First-principles data

formula, case, functional, remark, initial-state O 1s core-level binding energy shift relative to the O average in the defect-free film [eV], initial-state ΔBE(O 1s) vs. the same atom without the defect [eV]
amorphous InGaZnO4 with a low mass density of 5.24 g cm⁻³, "O atom (bonded to 1 In, 1 Ga and 1 Zn; 3.67 Å from the defect) at an O vacancy holding two H (charge +2; as one H on metal and a hydroxyl; the missing O was bonded to 1 In, 1 Ga and 1 Zn; nearest metals Ga at 1.6 Å, Zn at 2.0 Å, Zn at 3.0 Å, In at 3.0 Å and In at 3.6 Å)", r²SCAN, "not checked against measurements; a learned potential made the glass; without the cell's charged background, about 0.2 eV higher per unit of positive charge; with the core hole its sign may differ", 0.11, 0.20